a-HfO$_{2}$ (6.7 OH/nm²), (1,3-cyclohexadiene)(p-cymene)ruthenium adsorbed, cell footprint 1.19 nm²
functional: optB88-vdW//r²SCAN+rVV10
remark: not checked against measurements; one patch of a glass that a learned potential made
E$_{ads}$ of the molecule (negative = bound): -1.60 eV

clean ruthenium (0001) surface, HfCl4 adsorbed on a full inhibitor layer of diethyl disulfide (bound by Et2S2 → 2 C2H5S*; 2.5 per nm²), less one molecule per cell,, cell footprint 1.57 nm²
functional: r²SCAN+rVV10
remark: not checked against measurements
E$_{ads}$ of the molecule (negative = bound): -3.12 eV

clean TiN(100), MoCl5 adsorbed on a full inhibitor layer of trimethoxy(phenyl)silane (bound by SiPh(OMe)3 → SiC8H11O2* + CH3O*; 1.1 per nm²), cell footprint 1.78 nm²
functional: r²SCAN+rVV10
remark: not checked against measurements; its electronic state is in doubt
E$_{ads}$ of the molecule (negative = bound): -7.10 eV

β-Si$_{3}$N$_{4}$(0001) with 6.0 OH/nm² and 6.0 NH/nm², MoO2Cl2 adsorbed on a full inhibitor layer of (dimethylamino)trimethylsilane (bound by SiMe3(NMe2) + H* → SiC3H9* + C2H7N; 2.0 per nm²), cell footprint 1.50 nm²
functional: r²SCAN+rVV10
remark: not checked against measurements; the slab has a lower form
E$_{ads}$ of the molecule (negative = bound): -0.40 eV

a-Al$_{2}$O$_{3}$ (7.2 OH/nm²), H2 adsorbed on a full inhibitor layer of methanesulfonic acid (bound by MeSO3H + OH* → CH3SO3* + H2O; 3.6 per nm²), cell footprint 1.11 nm²
functional: rev-vdW-DF2//r²SCAN+rVV10
remark: r2SCAN+rVV10 missed its lab check on layers' densities and losses; one patch of a glass that a learned potential made; the reference surface relaxed to a lower form; the slab has a lower form
E$_{ads}$ of the molecule (negative = bound): -0.08 eV

amorphous SiO2 with 4.1 OH per nm², GaCl3 adsorbed, 1.45 nm² cell
functional: r²SCAN+rVV10
remark: not checked against measurements; one patch of a glass that a learned potential made; the slab has a lower form
E$_{ads}$ of the molecule (negative = bound): -1.38 eV

clean tungsten (110) surface, methoxo(methyl)bis(methylcyclopentadienyl)hafnium adsorbed on a full inhibitor layer of (dimethylamino)trimethylsilane (bound by SiMe3(NMe2) → SiC5H14N* + ½ H2; 2.0 per nm²), cell footprint 1.48 nm²
functional: optB88-vdW//r²SCAN+rVV10
remark: not checked against measurements
E$_{ads}$ of the molecule (negative = bound): -0.78 eV

bare Mo(110), GaCl3 adsorbed on a full inhibitor layer of aniline (bound by aniline → C6H6N* + ½ H2; 2.6 per nm²), 1.54 nm² cell
functional: r²SCAN+rVV10
remark: not checked against measurements
E$_{ads}$ of the molecule (negative = bound): -1.56 eV

clean C54-TiSi$_{2}$(001), tetrakis(dimethylamido)hafnium adsorbed on a full inhibitor layer of (dimethylamino)trimethylsilane (bound by SiMe3(NMe2) → SiC3H9* + C2H6N*; 1.3 per nm²), less one molecule per cell,, cell footprint 1.57 nm²
functional: rev-vdW-DF2//r²SCAN+rVV10
remark: not checked against measurements; the inhibitors move aside, over an unknown barrier; the slab has a lower form
E$_{ads}$ of the molecule (negative = bound): -2.67 eV

4H-SiC(0001), with one H on each top Si atom, RuO4 adsorbed, 0.98 nm² cell
functional: r²SCAN+rVV10
remark: not checked against measurements; on the hexagonally stacked one of this polytype's two terraces
E$_{ads}$ of the molecule (negative = bound): -0.28 eV

clean copper (111) surface, (dimethylamino)trimethylsilane adsorbed, cell footprint 0.88 nm²
functional: RPBE//r²SCAN+rVV10
remark: not checked against measurements
E$_{ads}$ of the molecule (negative = bound): 0.76 eV

bare Pt(111), tetrakis(tert-butoxo)hafnium adsorbed, 1.67 nm² cell
functional: rev-vdW-DF2//r²SCAN+rVV10
remark: this method missed its lab check on desorption; its electronic state is in doubt
E$_{ads}$ of the molecule (negative = bound): -1.93 eV